Computed values

According to r2SCAN+rVV10 on r2SCAN geometries, the recoil ejection of SiH3 from the surface of Si(111), with one H on each top Si atom, then modified (added H: 6.9 per nm²) (kick along the outward normal to the group SiH3 as a whole, which has 1 Si-Si bond to the surface and whose Si lies 0.68 Å below the highest atom, 1.15 nm² cell at 0 K) (remark: the same calculation in r2SCAN missed its lab check on differences between elements' cohesive energies) has a neutral SiH3 removal energy at frozen geometry of 3.03 eV.
According to PBEsol on r2SCAN geometries, the recoil ejection of SiH2 from the surface of Si0.5Ge0.5(100)-(2×1), with one H on each dimer atom, then modified (added HCl: 0.8 per nm²) (kick along the outward normal to the group SiH2 as a whole, which has 2 Si-Si bonds to the surface and whose Si lies 1.84 Å below the highest atom, 1.22 nm² cell at 0 K) (remark: not checked against measurements) has a neutral SiH2 removal energy at frozen geometry of 5.11 eV.
At the r2SCAN+rVV10 on r2SCAN geometries level, the recoil ejection of OH from the surface of α-cristobalite SiO2(101) with 4.9 single silanols per nm² (kick along the outward normal to the group OH as a whole, which has 1 O-Si bond to the surface and whose O lies 0.18 Å below the highest atom, 1.63 nm² cell at 0 K) (remark: not checked against measurements) shows a neutral OH removal energy at frozen geometry of 6.22 eV.
According to r2SCAN+rVV10 on r2SCAN geometries, the recoil ejection of Cl from the surface of initially bare TiN(100), then modified (N replaced by 3 Cl: 1.4 per nm²) (Cl knocked outward at 0° to the surface normal, no atom higher, 1 Cl-Ti bond to the substrate, 0.71 nm² supercell at 0 K) (remark: not checked against measurements) has an unrelaxed removal energy of neutral Cl (all atoms fixed) of 4.42 eV.
According to RPBE on r2SCAN geometries, the recoil ejection of Si(NH2) from the surface of β-Si3N4(0001) slab carrying 6.0 NH2 and 6.0 NH per square nanometer (Si(NH2) launched as a whole along the outward normal, its Si having 3 bonds to surface N and lying 2.27 Å below the outermost atom, 1.50 nm² surface cell, T = 0 K) (remark: not checked against measurements) has a neutral Si(NH2) removal energy at frozen geometry of 11.32 eV.
At the r2SCAN+rVV10 on r2SCAN geometries level, the recoil ejection of Ge from the surface of bare Ge(111), with adatoms and rest atoms (2×2) (kick along the outward normal to the Ge atom, which has 3 Ge-Ge bonds to the surface and lies 0.73 Å below the highest atom, 1.66 nm² cell at 0 K) (remark: the same calculation in r2SCAN missed its lab check on differences between elements' cohesive energies) shows an unrelaxed removal energy of neutral Ge (all atoms fixed) of 5.51 eV.